Simulation summary

Formula; Symmetry; System; Method; Remark; Result
amorphous SiO2 terminated with 2.1 OSiMe3 and 2.1 OH per nm²; -; "O atom (in C5H8O2; bonded to H and C; donating an H bond to O) of reacted acetylacetone (enol) (turned into C6H11O2 (with CH3 from the slab, on Si)), adsorbate coverage of 0.69 per nm²"; PBEsol ΔSCF on r²SCAN+rVV10 geometries; "not checked against measurements; one small patch, and a learned potential made the glass; the surface is metastable, as it has a lower form; other products may be lower"; core-level O 1s binding-energy shift (relative to O bonded to H and C in gaseous Hacac) -1.02 eV
monoclinic HfO2(001) on amorphous SiO2; -; "O atom (bonded to 1 H at 0.97 Å and 2 Si at 1.71 to 1.76 Å; bonded to the added H; 2.4 Å into the amorphous SiO2 from the interface) at interstitial H (charge +1; 3.3 Å into the amorphous SiO2 from the interface) in a stack"; PBEsol ΔSCF on HSE06 geometries; "atoms' shifts narrowly missed their lab check; one small model of the interface; includes this model's interface dipole"; "core-level O 1s binding-energy shift (relative to the mean line inside the monoclinic HfO2 without the defect) 5.31 eV; initial-state part of the O 1s shift (relative to the mean line inside the monoclinic HfO2 without the defect) 3.41 eV; final-state (screening) part of the O 1s shift (relative to the mean line inside the monoclinic HfO2 without the defect) 1.90 eV"
amorphous ternary oxide containing indium and gallium in a mole ratio of 2 to 1; -; O atom (neighbours In at 2.06 Å (which has 6 O), In at 2.06 Å (7 O), In at 2.08 Å (6 O)), quenched sample no. 7, free of defects; LAK ΔSCF on r²SCAN geometries; "not checked against measurements; a learned potential made the glass"; core-level O 1s binding-energy shift (relative to its element's mean in the defect-free film) -0.56 eV
GaN with SiO2 films on its polar faces; -; "O atom (bonded to 4 Ga at 1.97 to 2.19 Å; 0.2 Å from the defect's centre; 1.4 Å into the GaN from the interface at the Ga face (0001) of GaN) at an N vacancy (charge 0; spin moment 1 μB; 1.3 Å into the GaN from the interface at the Ga face (0001) of GaN) in a stack"; PBEsol ΔSCF on HSE06 geometries; "atoms' shifts narrowly missed their lab check; one small model of the interface; the mean of any spin-split line; atoms move off their sites"; core-level O 1s binding-energy shift (relative to the same atom without the defect) 1.23 eV
amorphous ternary oxide containing indium and gallium in a mole ratio of 1 to 1; -; "O atom (of a hydroxyl; neighbours Ga at 1.87 Å (which has 4 O), Ga at 1.94 Å (5 O); H at 0.997 Å; 1.0 Å from the defect) at an O vacancy holding two H (charge +2; as one H on metal and a hydroxyl; the missing O was bonded to 3 Ga; nearest metals Ga at 1.9 Å, Ga at 2.0 Å, Ga at 2.4 Å, In at 3.3 Å and Ga at 3.3 Å)"; HSE06 ΔSCF on r²SCAN geometries; "a learned potential made the glass; without the cell's charged background, about 0.2 eV higher per unit of positive charge"; core-level O 1s binding-energy shift (relative to its element's mean in the defect-free film) 1.68 eV
bare CoSi2(111), ending in a Si-Co-Si trilayer; -; "O atom (in O3Ru; bonded to Ru, and to Si of the surface; O-Ru 2.01 Å, O-surface Si 1.62 Å) of reacted RuO4 (split into O3Ru (on Co and Si) and O (on Co and Si)), coverage 0.91 per nm²"; r²SCAN ΔSCF on r²SCAN+rVV10 geometries; "not checked against measurements; other products may be lower"; "core-level O 1s binding-energy shift (relative to O bonded to Ru in gaseous RuO4, after adding the adsorbate-free surface's work function) -4.77 eV; initial-state part of the O 1s shift (relative to O bonded to Ru in gaseous RuO4, after adding the adsorbate-free surface's work function) -2.06 eV; final-state (screening) part of the O 1s shift (relative to O bonded to Ru in gaseous RuO4, after adding the adsorbate-free surface's work function) -2.71 eV"
amorphous Ga2O3 (a-Ga2O3); -; "O atom (of a hydroxyl; neighbours Ga at 1.88 Å (which has 4 O), Ga at 1.92 Å (4 O); H at 0.976 Å; 0.98 Å from the defect) at an O vacancy holding two H (charge +2; as one H on metal and a hydroxyl; the missing O was bonded to 3 Ga; nearest metals Ga at 1.8 Å, Ga at 1.9 Å, Ga at 2.3 Å, Ga at 3.0 Å and Ga at 3.7 Å)"; HSE06 ΔSCF on r²SCAN geometries; "a learned potential made the glass; without the cell's charged background, about 0.2 eV higher per unit of positive charge"; core-level O 1s binding-energy shift (relative to its element's mean in the defect-free film) 2.11 eV
monoclinic ZrO2; P21/c; Ge on Zr's site next to Nb on Zr's site, charge -1, atom: O with 1 Nb at 1.95 Å and 2 Zr at 2.16 to 2.25 Å, 1.9 Å from the defect; HSE06 ΔSCF on r²SCAN geometries; such values missed their lab check; "core-level O 1s binding-energy shift (relative to the same site in the perfect crystal) -0.23 eV; core-level O 1s binding-energy shift (relative to the mean over O's sites in the perfect crystal) 0.02 eV"
hydroxylated monoclinic HfO2(-111), with 2.3 terminal OH and 2.3 bridging OH per nm²; -; "O atom (in C5CrO5; bonded to C; O-C 1.14 Å; one of 2 alike) of the adsorbed product of the step Cr(CO)6 → Cr(CO)5* + CO, coverage 0.76 per nm²"; HSE06 ΔSCF on r²SCAN+rVV10 geometries; "not checked against measurements; the product may have lower forms; less sure, as electrons probably drifted into a level that the hole pulls down"; core-level O 1s binding-energy shift (relative to O bonded to C in gaseous Cr(CO)6) -0.96 eV
amorphous Al2O3 on amorphous InGaZnO4; -; "O atom (bonded to 4 Al at 1.75 to 2.23 Å; 2.5 Å from the defect's centre; 3.3 Å into the amorphous Al2O3 from the interface) at interstitial O (charge -2; 1.8 Å into the amorphous Al2O3 from the interface) in a stack"; r²SCAN ΔSCF on HSE06 geometries; "atoms' shifts narrowly missed their lab check; one small model of the interface; includes a wider rearrangement of the stack; atoms move off their sites"; core-level O 1s binding-energy shift (relative to the same atom without the defect) -0.36 eV
amorphous In-Ga-Zn oxide (In:Ga:Zn = 2:1:3); -; "O atom (neighbours Ga at 1.95 Å (which has 5 O), Zn at 2.11 Å (3 O), In at 2.34 Å (5 O), In at 2.36 Å (6 O), In at 2.46 Å (5 O); 2.1 Å from the defect) at an O vacancy (charge 0; the missing O was bonded to 2 In and 1 Zn; nearest metals Zn at 1.3 Å, In at 2.1 Å, In at 2.2 Å, Ga at 2.9 Å and Ga at 3.0 Å)"; HSE06 ΔSCF on r²SCAN geometries; "not checked against measurements; a learned potential made the glass"; core-level O 1s binding-energy shift (relative to its element's mean in the defect-free film) 0.13 eV
bare β-Si3N4(0001); -; "O atom (in CHO; bonded to C, and to Si of the surface) of reacted HCOOH (split into OH (on Si) and CHO (on N and Si)), coverage 0.67 per nm²"; PBEsol ΔSCF on r²SCAN+rVV10 geometries; "not checked against measurements; the surface is metastable, as it has a lower form; other products may be lower; less sure, as electrons probably drifted into a level that the hole pulls down"; core-level O 1s binding-energy shift (relative to O bonded to C in gaseous HCOOH) 0.11 eV
amorphous Ga-Zn oxide (Ga:Zn = 5:1); -; "O atom (neighbours Ga at 1.82 Å (which has 4 O), Ga at 1.89 Å (5 O), Zn at 2.02 Å (4 O); 2.53 Å from the defect) at an O vacancy holding one H (charge +1; as H on metal; the missing O was bonded to 2 Ga and 1 Zn; nearest metals Ga at 1.8 Å, Ga at 2.2 Å, Zn at 2.4 Å, Ga at 2.9 Å and Ga at 3.1 Å)"; LAK ΔSCF on r²SCAN geometries; "not checked against measurements; a learned potential made the glass; without the cell's charged background, about 0.2 eV higher per unit of positive charge"; core-level O 1s binding-energy shift (relative to its element's mean in the defect-free film) -0.13 eV
Si0.5Ge0.5(100)-(2×1):Cl with one Cl per dimer atom; -; "O atom (bonded to 2 Si of the surface; O-surface Si 1.62 to 1.63 Å) of reacted O3 (split into 2 × O (on Si) and O (on Ge and Si)), adsorbate coverage of 0.82 per nm²"; r²SCAN ΔSCF on r²SCAN+rVV10 geometries; "not checked against measurements; one random arrangement of the alloy; other products may be lower"; "core-level O 1s binding-energy shift (relative to O bonded to O in gaseous O3) -4.62 eV; initial-state part of the O 1s shift (relative to O bonded to O in gaseous O3) -1.93 eV; final-state (screening) part of the O 1s shift (relative to O bonded to O in gaseous O3) -2.69 eV"
TiN(001)/amorphous SiO2/TiN(001) with an excess of 1.7 O atoms nm⁻²; -; "O atom (bonded to 2 Si at 1.61 to 1.66 Å with an angle of 134°; 2.6 Å from the defect's centre; 3.7 Å into the amorphous SiO2 from the electrode's outer plane) at an O vacancy (3.9 Å into the amorphous SiO2 from the electrode's outer plane) in a stack"; r²SCAN ΔSCF; "atoms' shifts narrowly missed their lab check; one small model of the interface; the shift's zero is unsure by a few tenths of an eV"; core-level O 1s binding-energy shift (relative to the mean line 3 to 5.5 Å from the metal in the amorphous SiO2 without the defect) -0.11 eV
amorphous ternary oxide containing gallium and zinc in a mole ratio of 1 to 1; -; "O atom (neighbours Zn at 1.98 Å (which has 4 O), Zn at 1.98 Å (4 O), Zn at 2.01 Å (4 O), Zn at 2.03 Å (4 O); 2.69 Å from the defect) at an O vacancy (charge +2; the missing O was bonded to 1 Ga and 2 Zn; nearest metals Zn at 1.9 Å, Ga at 2.4 Å, Zn at 2.4 Å, Ga at 2.7 Å and Zn at 2.8 Å)"; LAK ΔSCF on r²SCAN geometries; "not checked against measurements; a learned potential made the glass; without the cell's charged background, about 0.2 eV higher per unit of positive charge"; core-level O 1s binding-energy shift (relative to its element's mean in the defect-free film) -0.21 eV
SiO2/4H-SiC(1-100) stack; -; "O atom (bonded to 3 Si at 1.75 to 1.80 Å; 4.4 Å from the defect's centre; 2.8 Å into the amorphous SiO2 from the interface) at an O vacancy (charge +2; 5.4 Å into the amorphous SiO2 from the interface) in a stack"; PBEsol ΔSCF on HSE06 geometries; "atoms' shifts narrowly missed their lab check; one small model of the interface"; "core-level O 1s binding-energy shift (relative to the same atom without the defect) 3.05 eV; initial-state part of the O 1s shift (relative to the same atom without the defect) 3.44 eV; final-state (screening) part of the O 1s shift (relative to the same atom without the defect) -0.39 eV"
amorphous ternary oxide containing indium and gallium in a mole ratio of 3 to 1; -; "O atom (neighbours In at 2.09 Å (which has 5 O), In at 2.11 Å (6 O), In at 2.27 Å (6 O), In at 2.40 Å (6 O); 2.71 Å from the defect) at interstitial H (charge -1; as H on metal; nearest metals Ga at 1.6 Å, In at 2.4 Å, In at 3.1 Å, In at 3.3 Å and Ga at 3.6 Å)"; HSE06 ΔSCF on r²SCAN geometries; "not checked against measurements; a learned potential made the glass; usually not the lowest form at this charge; includes a lasting rearrangement of the glass; without the cell's charged background, about 0.2 eV higher per unit of positive charge"; core-level O 1s binding-energy shift (relative to its element's mean in the defect-free film) -0.58 eV
amorphous HfO2 on amorphous In2O3; -; "O atom (bonded to 1 H at 0.97 Å and 2 In at 2.10 to 2.22 Å; bonded to the added H; 3.0 Å into the amorphous In2O3 from the interface) at Al on In's site with added H (charge +1; 3.5 Å into the amorphous In2O3 from the interface) in a stack"; HSE06 ΔSCF; "atoms' shifts narrowly missed their lab check; one small model of the interface; includes a wider rearrangement of the stack"; core-level O 1s binding-energy shift (relative to the mean line inside the amorphous In2O3 without the defect) 1.35 eV
Ru(0001) fully covered with fcc-site H; -; O atom (bonded to S, and to Ru of the surface) of intact adsorbed SO2, adsorbate coverage of 0.99 per nm²; PBEsol ΔSCF on r²SCAN+rVV10 geometries; "not checked against measurements; a bond of the surface opens"; core-level O 1s binding-energy shift (relative to O bonded to S in gaseous SO2, after adding the adsorbate-free surface's work function) -4.48 eV
In-Ga-Zn oxide (amorphous, 1:2:1 metal atomic ratio); -; "O atom (neighbours Ga at 1.83 Å (which has 4 O), Ga at 1.90 Å (5 O), Zn at 2.02 Å (3 O); 3.66 Å from the defect) at an O vacancy holding one H (charge -1; as H on metal; the missing O was bonded to 1 In, 1 Ga and 1 Zn; nearest metals Ga at 1.8 Å, Zn at 2.1 Å, In at 2.6 Å, Zn at 3.0 Å and Ga at 3.2 Å)"; r²SCAN ΔSCF; "not checked against measurements; a learned potential made the glass; it may ionize in a larger cell; metals trap two of the electrons, and in HSE06 such forms are almost never as stable as charge +1; without the cell's charged background, about 0.2 eV higher per unit of positive charge"; core-level O 1s binding-energy shift (relative to its element's mean in the defect-free film) -0.95 eV
amorphous In-Zn oxide (In:Zn = 1:1); -; "O atom (neighbours In at 2.07 Å (which has 5 O), In at 2.21 Å (6 O), In at 2.26 Å (6 O), In at 2.51 Å (5 O); 2.67 Å from the defect) at an O vacancy (charge 0; the missing O was bonded to 4 In; nearest metals In at 1.4 Å, In at 2.0 Å, In at 2.4 Å, In at 2.5 Å and Zn at 3.3 Å)"; LAK ΔSCF on r²SCAN geometries; "not checked against measurements; a learned potential made the glass"; core-level O 1s binding-energy shift (relative to its element's mean in the defect-free film) -0.23 eV
Si(100)-(2×1), with one F on each dimer atom; -; "O atom (in C6H15O3Si; bonded to C and Si; one of 3 alike) of reacted Si(OEt)4 (split into C6H15FO3Si (with F from the slab, with no bond to the surface) and C2H5O (on Si)), coverage 0.85 per nm²"; r²SCAN ΔSCF on r²SCAN+rVV10 geometries; "not checked against measurements; other products may be lower"; "core-level O 1s binding-energy shift (relative to O bonded to C and Si in gaseous Si(OEt)4) 0.08 eV; initial-state part of the O 1s shift (relative to O bonded to C and Si in gaseous Si(OEt)4) 1.00 eV; final-state (screening) part of the O 1s shift (relative to O bonded to C and Si in gaseous Si(OEt)4) -0.92 eV"
SiO2 on Si(111) (model 2); -; "O atom (bonded to 2 Si at 1.60 to 1.62 Å with an angle of 161°; 4.1 Å from the defect's centre; 1.9 Å into the amorphous SiO2 from the interface) at a Si dangling bond (backed by three Si, a centre of the Pb family) (charge 0; spin moment 1 μB; 1.1 Å into the Si from the interface) in a stack"; r²SCAN ΔSCF on HSE06 geometries; "atoms' shifts narrowly missed their lab check; one small model of the interface; the mean of any spin-split line"; core-level O 1s binding-energy shift (relative to the same atom without the defect) -0.01 eV